| formula | symmetry | functional | calculated band gap [eV] |
|---|---|---|---|
| Br₂ORb₆ | Fm3̄m | r2SCAN+rVV10 | 0.29 |
| Be₃F₁₁Tl₅ | P3m1 | DFT-HSE06 | 4.95 |
| Be₄CdS₅ | I4̄ | DFT-PBE | 3.39 |
| Ca₄MnS₅ | R3̄m | DFT-r2SCAN | 2.18 |